Calculated properties

crystal  space group  theory  one-dimensional rms displacement of Sr atoms at 0 K [Å]  one-dimensional rms displacement of Zn atoms at 0 K [Å]  one-dimensional rms displacement of Ni atoms at 0 K [Å]  one-dimensional rms displacement of O atoms at 0 K [Å]
Sr3ZnNiO6  R-3c, rhombohedral  r²SCAN+U  0.038  0.043  0.033  0.056